When ordered W0.5Mo0.5S2 (P-6m2, no. 187) ((0001) plane strained biaxially by -3%) is calculated with PBE+D3(BJ), the lowest q = 0 optical phonon frequency ν_opt (minus sign if imaginary) is 34.81 1/cm and the relative permittivity εr (electronic contribution, averaged over directions) is 12.08.

When WMoSe2Te2 (P3m1, no. 156) is calculated with PBE+D3(BJ), the lowest q = 0 optical phonon frequency ν_opt (minus sign if imaginary) is 29.65 1/cm.

When WPt (P4/mmm, no. 123) (-4.5% uniaxial deformation along [110]) is calculated with PBEsol, the lowest q = 0 optical phonon frequency ν_opt (minus sign if imaginary) is 89.22 1/cm.

We ran r2SCAN on TaAs (I41md, no. 109) and found that its lowest q = 0 optical phonon frequency ν_opt (minus sign if imaginary) is 124.0 1/cm.

We ran rVV10 on ordered W0.5Mo0.5Te2 (P-6m2, no. 187) (+1.6% uniaxial deformation along [1-100]) and found that its lowest q = 0 optical phonon frequency ν_opt (minus sign if imaginary) is 21.57 1/cm.

We ran PBE on HgZnSSe (R3m, no. 160) ((0001) plane strained biaxially by +3%) and found that its lowest q = 0 optical phonon frequency ν_opt (minus sign if imaginary) is 35.33 1/cm.

We ran LDA on ordered Mg0.75Hg0.25F2 (Pmmm, no. 47) (remark: doubtful) and found that its lowest q = 0 optical phonon frequency ν_opt (minus sign if imaginary) is -77.89 1/cm.

We ran r2SCAN on InGa2P3 (I-4m2) (-3.6% uniaxial strain along [100]) and found that its lowest q = 0 optical phonon frequency ν_opt (minus sign if imaginary) is 74.96 1/cm, its relative permittivity εr (electronic contribution, averaged over directions) is 9.480 and its directionally averaged long-wavelength refractive index is 3.079.